First-principles data

formula	space group	functional	remark	electron effective mass m* [mₑ]
BeCuAuSiSe4	I-4	PBEsol	doubtful: the gap is so narrow that the bands may be inverted	0.06